Computed values

1. Pd2Ni2Pt4Mg [Imm2]: r²SCAN density of states within about 0.4 eV of the Fermi energy 0.751 states/eV per atom, spin polarization near the Fermi level -29.73 %, maximum local spin moment 1.025 μ_B
2. AlB2-type YB2: GGA-PBEsol density of states within about 0.4 eV of the Fermi energy 0.350 states/eV per atom
3. ZnAgYLa [F-43m]: BEEF-vdW density of states within about 0.4 eV of the Fermi energy 1.075 states/eV per atom
4. C15 V2Ta [Fd-3m], Ru dopant on a vanadium site, 1 in 16: HISS density of states within about 0.4 eV of the Fermi energy 0.725 states/eV per atom
5. Al2GaN2As [P1]: optB86b-vdW density of states within about 0.4 eV of the Fermi energy 0.064 states/eV per atom
6. Ag3As2O8 [P-1], neutral Ag monovacancy (5-fold site), 26-atom cell: r2SCAN+SOC density of states within about 0.4 eV of the Fermi energy 0.272 states/eV per atom
7. Lu12AsPS8 [Amm2]: SOGGA density of states within about 0.4 eV of the Fermi energy 0.516 states/eV per atom
8. Co4CuAl5 [P4/mmm]: MS2 density of states within about 0.4 eV of the Fermi energy 0.366 states/eV per atom
9. Sn2Pd4Ca [I4/mcm], Li dopant on a Pd site, 1 in 16: GGA-PBEsol density of states within about 0.4 eV of the Fermi energy 0.403 states/eV per atom
10. MoPAs [C2/m], Te dopant on a P site, 1 in 12: optB88-vdW density of states within about 0.4 eV of the Fermi energy 0.362 states/eV per atom
11. Ni3PtCoFe3 [Fmmm], neutral Pt monovacancy, 32-atom cell: r²SCAN density of states within about 0.4 eV of the Fermi energy 0.642 states/eV per atom, spin polarization near the Fermi level -58.56 %, total magnetization of the cell 53.31 μ_B, maximum local spin moment 3.203 μ_B
12. Cu2AuPdLu4 [Pm]: r²SCAN density of states within about 0.4 eV of the Fermi energy 0.625 states/eV per atom, polycrystalline shear modulus in the Voigt-Reuss-Hill approximation 30.69 GPa, VRH-averaged elastic modulus E 82.81 GPa, energy relative to the composition-weighted average of Lu2AuCu and Lu2PdCu in their Pmc21 forms -0.291 meV/atom, ν_VRH 0.349, aggregate compressional wave velocity V_P 3.423 km s⁻¹